Computed values

Q: What does HSE06 hybrid DFT give for AgScMo2O8 [P-3m1]?
A: The theoretical band gap is 4.46 eV.

Task: estimate the HSE06 hybrid DFT result for FePTe [P21/c].
Answer: theoretical band gap 1.74 eV

Q: What does HSE06 hybrid DFT give for K2LaNb6Cl18 [R-3]?
A: The theoretical band gap is 0.89 eV.

Q: What does r2SCAN meta-GGA give for Y3PdAg [P-1]?
A: The theoretical band gap is 0.00 eV.

Task: estimate the r2SCAN meta-GGA result for SrLa2Pd [Cmcm].
Answer: theoretical band gap 0.00 eV

Task: estimate the r2SCAN meta-GGA result for MgFe2Al10 [Cmcm].
Answer: theoretical band gap 0.00 eV

Q: What does HSE06 hybrid DFT give for Ti3Pd4As4 [Pm]?
A: The theoretical band gap is 0.00 eV.

Q: What does HSE06 hybrid DFT give for PbHoCuSe3 [Pnma] (remark: 4f levels left out)?
A: The theoretical band gap is 2.05 eV.

Task: estimate the HSE06 hybrid DFT result for CaIn2As2 [R-3m].
Answer: theoretical band gap 0.47 eV

Q: What does r2SCAN meta-GGA give for ScIrPtIn [I-4m2]?
A: The theoretical band gap is 0.00 eV.

Task: estimate the r2SCAN+rVV10 result for YScSb2 [Pmmn].
Answer: theoretical band gap 0.00 eV

Task: estimate the HSE06 hybrid DFT result for C4H10CdCl4F6N2 [C2/c].
Answer: theoretical band gap 5.17 eV